When As on N's site in β-Si3N4 [P63/m] (charge -3, spin 1/2, on the N site with 3 Si at a mean 1.74 Å, about C1 symmetry, nucleus: Si with 4 N at 1.71 to 1.75 Å, 5.29 Å from the atom with the most spin) is calculated with DD-PBE0 on HSE06 geometries (remark: this charge is never the stable one), the spin density integrated over the atom's Voronoi cell is 0.004 electrons.
When Ni substituting for Si (NiSi) in 4H-SiC (4H polytype, charge +1, spin 1/2, on the hexagonal site of Si, about Cs symmetry, nucleus: C with 4 Si at 1.88 to 1.89 Å, 4.75 Å from the atom with the most spin) is calculated with r2SCAN on HSE06 geometries, the spin density integrated over the atom's Voronoi cell is 0.021 electrons.
We ran HSE06 on Fe substituting for Hf (FeHf) in monoclinic HfO2 (charge 0, spin 2, about C1 symmetry, nucleus: Fe with 6 O at 1.82 to 2.26 Å, part of the defect and with the most spin) (remark: the ground state is unsure) and found that its spin density integrated over the atom's Voronoi cell is 3.777 electrons, its PAW-sphere s spin population of the atom is 0.020 electrons, its p-orbital spin population in the atom's PAW sphere is 0.033 electrons and its atomic d spin population ρ_d (PAW sphere) is 3.686 electrons.
When a Hf interstitial (Hf(i)) in Si (charge +1, spin 3/2, about Td symmetry, nucleus: Hf with 10 Si at 2.51 to 2.80 Å, part of the defect and with the most spin) is calculated with HSE06, the spin density integrated over the atom's Voronoi cell is 0.813 electrons, the PAW-sphere s spin population of the atom is 0.004 electrons, the p-orbital spin population in the atom's PAW sphere is 0.006 electrons and the atomic d spin population ρ_d (PAW sphere) is 0.605 electrons.
We ran r2SCAN on HSE06 geometries on Os substituting for Si (OsSi) in alpha-quartz SiO2 (charge +1, spin 1/2, about C2 symmetry, nucleus: Si with 4 O at 1.59 to 1.67 Å, 3.15 Å from the atom with the most spin, mean of 2 alike) and found that its spin density integrated over the atom's Voronoi cell is 0.006 electrons.
We ran r2SCAN on HSE06 geometries on a Si vacancy (VSi) in hafnon (HfSiO4) (charge -2, spin 1, about C2 symmetry, nucleus: Si with 4 O at 1.62 to 1.63 Å, 3.73 Å from the atom with the most spin, mean of 2 alike) (remark: this charge is never the stable one) and found that its spin density integrated over the atom's Voronoi cell is 0.010 electrons.
When an As substitutional (AsC) in diamond (C) (charge 0, spin 1/2, about C3v symmetry, nucleus: C with 4 C at 1.52 to 1.56 Å, 2.55 Å from the atom with the most spin, mean of 3 alike) is calculated with r2SCAN on HSE06 geometries (remark: the cell is far too small for this state), the spin density integrated over the atom's Voronoi cell is 0.015 electrons.
We ran r2SCAN on HSE06 geometries on the P-vacancy pair (PGe–VSi) in zinc-blende Si0.5Ge0.5 [F-43m] (an ordered alloy, charge 0, spin 1/2, about Cs symmetry, nucleus: P with 3 Si at 2.30 Å, part of the defect, 3.86 Å from the atom with the most spin) and found that its spin density integrated over the atom's Voronoi cell is 0.010 electrons.